Computed values

[GGA-PBEsol] tetragonal SrInN (P4/nmm): atomic volume = 20.3 A^3/atom
[PBEsol+DMFT] tetragonal CrRu5Al4 (P4/mmm): largest screened d-shell local moment in the paramagnetic phase = 0.953 Bohr magnetons, largest equal-time local magnetic moment of any d shell = 2.224 Bohr magnetons, mass enhancement factor = 1.427
[GGA-PBEsol] rhombohedral Ti4MoC5 (R-3m): bulk elastic modulus = 287 GPa
[BEEF-vdW] InGaBi2 (I-42d), (110) surface, 9.2 Å film: electron affinity (EA) = 4.11 eV
[GGA-PBEsol] monoclinic Cd2Zn2Hg2S3Se3 (Cm): atomic volume = 24.7 A^3/atom
[PBEsol+D3] InSbSeTe2, neutral V_Te (next to 3 In) in a sheet, 35-atom cell (remark: doubtful): ionization potential (IP) = 4.50 eV
[rMS-RPBEl] NpB12 (Fm-3m): DOS within ~0.4 eV of E_F = 0.377 states/eV per atom, spin polarization around the Fermi energy = 51.72 %, largest local spin magnetic moment μ_spin = 2.948 Bohr magnetons
[GGA-PBEsol] Cu2MnSiS4 (I-42m): electron effective mass m* = 1.65 m0
[BLYP] (010) orthorhombic BiInSe3 surface (Pnma), 4.1 Å film: ionization potential (IP) = 5.44 eV
[r²SCAN+SOC] orthorhombic SrAgAl2Si (Imm2): DOS within ~0.2 eV of E_F = 0.216 states/eV per atom
[HSE12s] anatase TiO2 (I41/amd): calculated E_gap = 4.06 eV; vs observed: band gap 3.2 eV (anatase, bulk value)
[PBEsol+SOC] (110) rock-salt TmAs surface (Fm-3m), 6.1 Å film: largest local spin magnetic moment μ_spin = 1.337 Bohr magnetons, maximum on-site orbital magnetic moment (absolute value) = 2.364 Bohr magnetons
[r²SCAN] tetragonal In2NbVO8 (I-4): atomic volume = 11.3 A^3/atom
[GGA-PBEsol] trigonal Ti3Mo2Si3C8 (P3m1): DOS within ~0.4 eV of E_F = 0.342 states/eV per atom
[r²SCAN] rhombohedral Ti3VWC5 (R3m), neutral v_C (site 1 of 5), 40-atom cell: DOS within ~0.4 eV of E_F = 0.334 states/eV per atom
[r²SCAN] (110) cubic RhCoZnAl surface (F-43m), 8.2 Å film (remark: doubtful): spin polarization around the Fermi energy = -26.82 %